DFT results

Within r2SCAN, diffusion of the pair of substitutional W and a vacancy on Si sites along the (113) twin boundary in C54 TiSi2 (taking a as the shortest and c as the longest cell axis) (remark: not checked against measurements) is found to have a defect formation energy at the boundary minus that of the same defect in bulk TiSi2 of -3.29 eV.